Calculated properties

According to r²SCAN, Pb3MoO6 (C2/m) has an E_form of -1.6 eV atom⁻¹.

At the PET-OMAD-S (machine-learned potential) level, rock-salt mercury(II) sulfide (Fm-3m, No. 225) shows an E − E(R3m) of 114.0 meV per atom.

At the r²SCAN level, MoTiGaC (P-3m1) shows a density of states within about 0.2 eV of the Fermi energy of 0.291 states/eV per atom.

According to r²SCAN, trigonal Zr3TiIn2C2 (P3m1, No. 156) has a density of states within about 0.2 eV of the Fermi energy of 0.268 states/eV per atom, a Voigt–Reuss–Hill shear modulus of 91.44 GPa, an aggregate Young's modulus Y (VRH) of 221.4 GPa, a C11 of 267.6 GPa, a C12 of 65.69 GPa and a C13 of 61.23 GPa.

According to MACE-MPA-0 (machine-learned potential), rhombohedral InBiS2 (R-3m, No. 166) ((0001) biaxial strain, ε = +0.8%) has an energy relative to the unstrained structure of 1.446 meV per atom and an avg. in-plane stress (+ = tension) of 1.096 GPa.

At the BLYP level, orthorhombic Ba2CoCuN2 (Pmmm, No. 47) (remark: doubtful: it includes the strain energy of another functional's geometry) shows an E_form of -0.5 eV atom⁻¹.

At the PBEsol+D3(BJ) level, orthorhombic SiCAs2 (Pmn21, No. 31) shows a calculated band gap of 0.0 eV.

At the r²SCAN level, orthorhombic Cu4InGaAl2S8 (Amm2, No. 38) shows an atomic volume of 19 Å³ per atom.

At the r²SCAN level, tetragonal sodium orthophosphate (Na3PO4) (I-42m, No. 121) shows an atomic volume of 13 Å³ per atom.

According to HSE, tetragonal TiAgGe2 (P4/nmm, No. 129) has a calculated band gap of 0.0 eV.

According to rMGGAC, tetragonal HfRu2Cu (P4/mmm, No. 123) (at 4 GPa) (remark: doubtful: the run may have ended in a false, metastable or unconverged electronic or spin state) has a density of states within about 0.2 eV of the Fermi energy of 0.987 states/eV per atom and a mean Fermi velocity ⟨vF⟩ of 3.783 10⁵ m/s.

According to r²SCAN, La3YIn4 (P4/mmm) has an E_form of -0.6 eV atom⁻¹.